Calculated properties

Crystal; Space group; Theory; Unit cell dimension a [angstrom]; c [angstrom]; measured
dimolybdenum nitride; I41/amd, #141; B3LYP; 4.270; 8.004; a = 4.21, c = 8.06 Å (tetragonal)
apatite calcium fluoride phosphate; -; r2SCAN+rVV10; 9.317; 6.852; a = 9.367, c = 6.882 Å (fluorapatite, powder)